Calculated properties

Ge3C (space group #115) was studied in PBE, where its lattice constant a equals 3.644 Å, its lattice constant c equals 5.295 Å, its density equals 5.430 g/cm³, its mean distance to the nearest neighbour equals 2.191 Å, its shortest distance from C to its first shell of neighbours equals 2.123 Å and its longest distance from C to its first shell of neighbours equals 2.123 Å.

Within r2SCAN, ordered NbAs0.375P0.625 (space group #8) (+2% biaxial strain in the (001) plane) is found to have a lattice constant a of 12.30 Å, a lattice constant b of 3.443 Å, a lattice constant c of 13.38 Å, a density of 6.871 g/cm³, a mean distance to the nearest neighbour of 2.571 Å and a shortest distance from Nb to its first shell of neighbours of 2.542 Å.

Within PBE, VNbTa2O10 (space group #6) (+1.5% uniaxial strain along [001]) is found to have a lattice constant a of 3.943 Å, a lattice constant b of 3.777 Å, a lattice constant c of 12.98 Å, a density of 5.717 g/cm³, a mean distance to the nearest neighbour of 1.848 Å and a shortest distance from Ta to its first shell of neighbours of 1.868 Å.

Within PBE, SnC3 (space group #115) (+0.8% uniaxial strain along [001]) is found to have a lattice constant a of 2.976 Å, a lattice constant c of 4.703 Å, a density of 6.169 g/cm³, a mean distance to the nearest neighbour of 1.810 Å, a shortest distance from Sn to its first shell of neighbours of 2.126 Å and a longest distance from Sn to its first shell of neighbours of 2.126 Å.